DFT results

compound  symmetry  system  functional  remark  electronic DOS in a window of about ±0.2 eV centered on the Fermi energy [states/eV per atom]  DOS spin polarization near EF [%]
CrFeCo4Ge2  R-3m  ε_biax = +2% in the (0001) plane  PBE  doubtful: the average over energy may be far from the value at the Fermi level itself, and can even change the other way  0.387  63.12